Simulation summary

Crystal, Symmetry, System, Method, Result
monoclinic TiW2VO8, Cm, -, r2SCAN, density of states within about 0.4 eV of the Fermi level 0.275 states/eV per atom; spin polarisation near the Fermi level 19.19 %; largest spin moment on one atom 1.102 μB
triclinic FeTi2P2Cl2, P1, "Se_P (4-fold site), sublattice concentration 1/8", r2SCAN, density of states within about 0.4 eV of the Fermi level 0.469 states/eV per atom; spin polarisation near the Fermi level -33.38 %; net spin moment of the cell 7.193 μB; largest spin moment on one atom 2.332 μB